Simulation summary

With rev-vdW-DF2, we obtain for NH2NH(ads) on CO-precovered Ir(111) with a CO areal density of 7.8 × 10^14 cm⁻² (1.03 nm² surface supercell) (remark: the layer rearranges into a higher form than its reference, and a lower one may exist) a shortest interfacial N–Ir bond, adsorbate N to surface Ir of 2.12 Å, a d_N–H of the adsorbed species of 1.03 Å and a N-N bond length of the adsorbed species of 1.45 Å.